DFT results

| formula | space group | system | functional | remark | result |
|---|---|---|---|---|---|
| orthorhombic molybdenum mononitride (MoN) | Pnma, #62 | B bound to the N vacancy | r2SCAN meta-GGA | not checked against measurements | log10 of the vacancy-to-host-atom ratio at which half of the boron is trapped at 100 °C -58.6; log10 of the vacancy-to-host-atom ratio at which half of the boron is trapped at 400 °C -32.4; log10 of the vacancy-to-host-atom ratio at which half of the boron is trapped at 800 °C -20.3 |
| a free-standing (111) film of 6 cation layers cut from polar orthorhombic (Pca21) HfO2 | - | polar axis c, with 1 × (OH⁻ added on the positive face and H⁺ added on the negative face), doped with 2 Gd for Hf and 1 O vacancy per 45 Å² cell, dopants in the outermost cation layer at the polarization's negative face | one-shot HSE06 on r2SCAN+rVV10 orbitals and geometries | not checked against measurements; includes a lasting rearrangement of the host; sensitive to the arrangement of H; the k-mesh can miss a band edge; 4f levels left out | ionization energy at the positive polar face 7.28 eV; IE of the P⁻ face 5.72 eV; electron affinity (EA) on the face with positive polarisation charge 2.58 eV; EA (negative polar face) 1.03 eV; computed E_gap (counting any surface states) 4.70 eV |
| splitting of surface-bound SiH2Cl2 into adsorbed SiH2Cl and one chlorine adatom on the silicon-terminated (10-12) face of NbSi2 precovered with 16.9 niobium atoms per square nanometer | - | 1.53 nm² cell | r2SCAN+rVV10//rev-vdW-DF2 | the same calculation in rev-vdW-DF2 missed its lab check on clean surfaces' barriers; the surface itself rearranges; an adsorbed state may be short-lived; it may split as it lands; the layer has a lower arrangement that the search missed; the layer is metastable; further bonds break past the saddle | activation energy from the adsorbed reactant 0.03 eV |
| rock-salt zirconium nitride | Fm-3m, #225 | Sn_Zr-V_Zr pair, in the lowest form on its migration path | DFT (PBEsol) | a rival form or path lies close; not checked against measurements | relaxation volume ΔV_rel -0.8 Å³ |
| wurtzite gallium nitride | - | In_Ga-V_Ga pair, net spin 2 μB at charge -1 and 1 μB at charge -2, in a metastable form at charge -2 | DD-r2SCAN | - | (-1/-2) double acceptor level above the valence band 2.16 eV; (-1/-2) double acceptor level below the conduction band 1.53 eV |
| hydroxylated (101) face of α-cristobalite SiO2 with 4.9 OH nm⁻² present as single silanols | - | band of the bend of OH bonded to Si (mixed with the Si-O stretch of OH bonded to Si; the higher in wavenumber of 2 such; one mode per cell) at the reacting site after the step O-SiMe3* + ZrCl4 → O-ZrCl3* + SiMe3Cl (earlier: SiMe3(NMe2) binds at O-H and loses NMe2 as HNMe2), 1.6 nm² cell | r2SCAN+rVV10 | such values missed their lab check in r2SCAN+rVV10; the product may have lower forms | harmonic wavenumber 915 cm⁻¹ |
| orthorhombic dicobalt silicide (Co2Si) | Pnma, #62 | chemical (antisite) disorder, long-range order parameter 0.51, where 1 is ordered and 0 random, begun with parallel moments | r2SCAN on PBEsol geometries | any ferromagnetism of this host is weak, and may not be real; a cell changed shape, which a film might not allow; this functional tends to overestimate metals' moments | density of states at the Fermi level 0.68 states/(eV atom); energy per atom relative to the perfect crystal 0.185 eV per atom |
| octafluorocyclobutane adsorbed on bare β-Si3N4(0001) | - | coverage 0.67 per nm², reacted: split into C4F5 (on N and Si) and 3 × F (on Si), 3 C-F bonds opened | rev-vdW-DF2//r2SCAN+rVV10 | not checked against measurements; the surface is metastable, as it has a lower form; other products may be lower | reactive chemisorption energy, gas-phase reference (negative = exothermic) -6.88 eV |